Computed values

| Crystal | Case | Functional | Remark | Result |
|---|---|---|---|---|
| a-Al₂O₃ with Mo(110) top and bottom electrodes | O atom (bonded to 2 Al at 1.75 to 1.81 Å and 2 Mo at 2.26 to 2.46 Å; 1.9 Å into the amorphous Al2O3 from the electrode's outer plane) in a stack | LAK ΔSCF on r2SCAN geometries | atoms' shifts narrowly missed their lab check; one small model of the interface; the stack has a lower, rebuilt form; the oxide's binding energies are probably too high | O 1s CEBE (zero at EF, scale calibrated to one measured line) 531.25 eV |
| clean m-HfO₂(1̄11) | surface O atom (bonded to Hf, and to Cl of the adsorbate; 1.2 Å above the adsorbate-free surface's top heavy atom) beside reacted ClF3 (split into ClF (on O) and 2 × F (on Hf)), coverage 0.76 per nm² | r2SCAN ΔSCF on r2SCAN+rVV10 geometries | its lab check passed, but had no case like this; other products may be lower; less sure, as electrons probably drifted into a level that the hole pulls down | O 1s binding energy (referenced to the vacuum level of the adsorbate-free surface, calibrated to one measured line) 538.84 eV; O 1s core-level shift with respect to the substrate line 3.36 eV; screening component of the substrate-referenced oxygen 1s binding-energy shift 0.90 eV |
| α-cristobalite SiO₂(101) surface with 4.9 single silanol groups per nm² | O atom (in a molecule with no bond to the surface; bonded to C; accepting 2 H bonds from O) of intact adsorbed butanal, coverage 0.61 per nm² | HSE06 ΔSCF on r2SCAN+rVV10 geometries | its lab check passed, but had no case like this; at best metastable, as a reacted form is lower | O 1s binding energy (referenced to the vacuum level of the adsorbate-free surface, calibrated to one measured line) 538.73 eV; O 1s core-level shift with respect to the substrate line 0.78 eV |
| monoclinic HfO2(010) between Mo(110) electrodes | O atom (bonded to 2 Hf at 2.02 to 2.07 Å and 1 Mo at 2.02 Å; 2.1 Å into the monoclinic HfO2(010) from the electrode's outer plane) in a stack | PBEsol ΔSCF on r2SCAN geometries | atoms' shifts narrowly missed their lab check; one small model of the interface; the oxide's binding energies are probably too high | O 1s CEBE (zero at EF, scale calibrated to one measured line) 530.43 eV |
| Si(100)-(2×1) with every dimer capped by one NH₂ and one H, the NH₂ groups aligned on one side of the row | O atom (in CO; bonded to C; accepting an H bond from N) of reacted CO (turned into CH2NO (with NH2 from the slab, on Si)), coverage 0.85 per nm² | HSE06 ΔSCF on r2SCAN+rVV10 geometries | other products may be lower; less sure, as electrons probably drifted into a level that the hole pulls down | O 1s binding energy (referenced to the vacuum level of the adsorbate-free surface, calibrated to one measured line) 534.92 eV |
| amorphous InGaZnO4 with 6.9 OH per nm² | surface O atom (bonded to 2 Zn, and to Ti of the adsorbate; 0.3 Å below the adsorbate-free surface's top heavy atom) beside intact adsorbed TiCl4, coverage 0.86 per nm² | HSE06 ΔSCF on r2SCAN+rVV10 geometries | its lab check passed, but had no case like this; one small patch, and a learned potential made the glass; the surface is metastable, as it has a lower form; a bond of the surface opens | O 1s binding energy (referenced to the vacuum level of the adsorbate-free surface, calibrated to one measured line) 535.83 eV; O 1s core-level shift with respect to the substrate line 1.29 eV |
| hydroxylated α-Al₂O₃(0001) slab carrying 15.3 bridging OH groups per square nanometer of surface | surface O atom (bonded to H and 2 Al, and to Sn of the adsorbate; donating 2 H bonds to O; 0.1 Å above the adsorbate-free surface's top heavy atom) beside intact adsorbed Sn(OMe)4, coverage 0.73 per nm² | r2SCAN ΔSCF on r2SCAN+rVV10 geometries | its lab check passed, but had no case like this | O 1s binding energy (referenced to the vacuum level of the adsorbate-free surface, calibrated to one measured line) 536.61 eV; O 1s core-level shift with respect to the substrate line 2.37 eV; initial-state component of the O 1s binding energy shift with respect to the substrate line 2.26 eV; screening component of the substrate-referenced oxygen 1s binding-energy shift 0.11 eV |
| hydroxyl-terminated wurtzite ZnO(0001) with bridging OH at a surface density of 5.6 nm⁻² | surface O atom (bonded to 2 H and Zn; donating an H bond to Br, donating an H bond to O; 0.6 Å above the adsorbate-free surface's top heavy atom) beside reacted HBr (split into Br (on Zn) and H (on O)), coverage 0.92 per nm² | HSE06 ΔSCF on r2SCAN+rVV10 geometries | its lab check passed, but had no case like this; the slab has an unscreened polarization field; the slab's own field lowers the top's lines by roughly 0.2 eV against the substrate's; other products may be lower | O 1s binding energy (referenced to the vacuum level of the adsorbate-free surface, calibrated to one measured line) 536.29 eV; O 1s core-level shift with respect to the substrate line 3.18 eV |
| bare Ru(0001) slab | O atom (bonded to 3 Ru of the surface; one of 2 alike) of reacted RuO4 (split into O2Ru (on Ru) and 2 × O (on Ru)), coverage 0.99 per nm² | PBEsol ΔSCF on r2SCAN+rVV10 geometries | its lab check passed, but had no case like this; other products may be lower | oxygen 1s electron binding energy below the Fermi level after calibration against a single experimental peak 530.55 eV |
| Ir(111) slab with a p(2×2) array of O adatoms in threefold fcc positions (¼ monolayer) | O atom (bonded to C, and to Ir of the surface) of intact adsorbed acetic acid, coverage 0.98 per nm² | r2SCAN ΔSCF on r2SCAN+rVV10 geometries | at best metastable, as a reacted form is lower | oxygen 1s electron binding energy below the Fermi level after calibration against a single experimental peak 532.00 eV |
| O-covered Mo(110) (0.50 ML, threefold sites, 2×1) | O atom (in C6H15O3Si; bonded to C and Si, and to Mo of the surface) of reacted Si(OEt)4 (split into C6H15O3Si (on Mo and O) and C2H5O (on Mo)), coverage 0.89 per nm² | PBEsol ΔSCF on r2SCAN+rVV10 geometries | its lab check passed, but had no case like this; other products may be lower | oxygen 1s electron binding energy below the Fermi level after calibration against a single experimental peak 532.79 eV |